Simulation summary

Q: What does r2SCAN+rVV10//rev-vdW-DF2 give for solid Co(C8H7F3NO2)2 (C8H7F3NO2 has SMILES Cc1nc(C=C([O-])C(F)(F)F)oc1C) (molecular crystal, space group P21/c, 4 formula units per primitive cell) (remark: the same calculation in rev-vdW-DF2 missed its lab check on differences between like compounds)?
A: The ΔE_sub (static, no vibrations) is 156.2 kJ mol⁻¹ and the enthalpy of sublimation at 298 K, estimated as the static sublimation energy minus 2RT is 151.2 kJ mol⁻¹.

Q: What does ωB97M-V//r2SCAN+rVV10 give for the reaction Zr* + CH3COOH(g) → Zr(CH3COO)* + H* (on O) at a top Zr atom (originally bonded to 6 O) on clean monoclinic ZrO₂(1̄11) surface (1.33 nm² cell) (remark: not checked against measurements)?
A: The ΔE of ligand uptake is -2.92 eV.